DFT results

SrMnS2O8 in #148 / r2SCAN+U / number of 3d electrons per manganese atom in filled states 5.1 / mean energy of the filled manganese 3d states measured from the valence band edge -1.92 eV / number of 3p electrons per sulfur atom in filled states 1.2 / mean energy of the filled sulfur 3p states measured from the valence band edge -7.21 eV / number of 2p electrons per oxygen atom in filled states 4.9 / mean energy of the filled oxygen 2p states measured from the valence band edge -3.94 eV
K3ErS3O12 in #7 / r2SCAN meta-GGA / number of 3p electrons per potassium atom in filled states 6.0 / mean energy of the filled potassium 3p states measured from the valence band edge -10.99 eV / number of 5d electrons per erbium atom in filled states 1.2 / mean energy of the filled erbium 5d states measured from the valence band edge -4.01 eV / number of 3p electrons per sulfur atom in filled states 1.2 / mean energy of the filled sulfur 3p states measured from the valence band edge -5.97 eV
CaIrGeSi2 in I4mm / r2SCAN meta-GGA / number of 5d electrons per iridium atom in filled states 8.2 / iridium 5d band centre (filled states only, Fermi level at zero) -3.61 eV / number of 4s electrons per germanium atom in filled states 1.5 / germanium 4s band centre (filled states only, Fermi level at zero) -8.77 eV / number of 4p electrons per germanium atom in filled states 3.1 / germanium 4p band centre (filled states only, Fermi level at zero) -3.51 eV
Zn3PtY in #11 / r2SCAN meta-GGA / number of 4d electrons per yttrium atom in filled states 2.5 / yttrium 4d band centre (filled states only, Fermi level at zero) -2.72 eV / number of 5d electrons per platinum atom in filled states 9.2 / platinum 5d band centre (filled states only, Fermi level at zero) -3.52 eV / number of 3d electrons per zinc atom in filled states 10 / zinc 3d band centre (filled states only, Fermi level at zero) -7.58 eV
ZnLaNaTe3 in #63 / r2SCAN+rVV10 / number of 5d electrons per lanthanum atom in filled states 1.9 / number of 4f electrons per lanthanum atom in filled states 0.2 / mean energy of the filled lanthanum 4f states measured from the valence band edge -0.91 eV / number of 3d electrons per zinc atom in filled states 10 / mean energy of the filled zinc 3d states measured from the valence band edge -6.77 eV / number of 5s electrons per tellurium atom in filled states 1.8
GaNiY2 in #123 / r2SCAN meta-GGA / number of 4p electrons per gallium atom in filled states 2.3 / gallium 4p band centre (filled states only, Fermi level at zero) -1.98 eV
Rb2Na4P6O18·6H2O in #2 / r2SCAN meta-GGA / number of 2p electrons per oxygen atom in filled states 5.0 / mean energy of the filled oxygen 2p states measured from the valence band edge -2.57 eV
Zn9Ti2Hf in #166 / r2SCAN meta-GGA / number of 5d electrons per hafnium atom in filled states 3.8 / hafnium 5d band centre (filled states only, Fermi level at zero) -2.12 eV / number of 3d electrons per titanium atom in filled states 3.2 / titanium 3d band centre (filled states only, Fermi level at zero) -1.31 eV / number of 3d electrons per zinc atom in filled states 10 / zinc 3d band centre (filled states only, Fermi level at zero) -7.76 eV
Ru2NbHf in #51 / r2SCAN meta-GGA / number of 5d electrons per hafnium atom in filled states 2.9 / hafnium 5d band centre (filled states only, Fermi level at zero) -3.44 eV / number of 4d electrons per niobium atom in filled states 4.0 / niobium 4d band centre (filled states only, Fermi level at zero) -3.39 eV / number of 4d electrons per ruthenium atom in filled states 7.3 / ruthenium 4d band centre (filled states only, Fermi level at zero) -3.34 eV
Pt2ZrSc in #63 / r2SCAN meta-GGA / number of 3d electrons per scandium atom in filled states 1.8 / scandium 3d band centre (filled states only, Fermi level at zero) -3.12 eV / number of 4d electrons per zirconium atom in filled states 2.9 / zirconium 4d band centre (filled states only, Fermi level at zero) -2.95 eV / number of 5d electrons per platinum atom in filled states 8.9 / platinum 5d band centre (filled states only, Fermi level at zero) -4.11 eV
CdTl2Br2F2 in #139 / r2SCAN+rVV10 / number of 6s electrons per thallium atom in filled states 1.9 / mean energy of the filled thallium 6s states measured from the valence band edge -3.16 eV / number of 6p electrons per thallium atom in filled states 0.6 / mean energy of the filled thallium 6p states measured from the valence band edge -2.68 eV / number of 4d electrons per cadmium atom in filled states 10 / mean energy of the filled cadmium 4d states measured from the valence band edge -7.19 eV
Hf2Co3Ir in R-3m / r2SCAN meta-GGA / number of 5d electrons per hafnium atom in filled states 3.1 / hafnium 5d band centre (filled states only, Fermi level at zero) -2.88 eV / number of 3d electrons per cobalt atom in filled states 7.7 / cobalt 3d band centre (filled states only, Fermi level at zero) -2.69 eV / number of 5d electrons per iridium atom in filled states 8.0 / iridium 5d band centre (filled states only, Fermi level at zero) -3.55 eV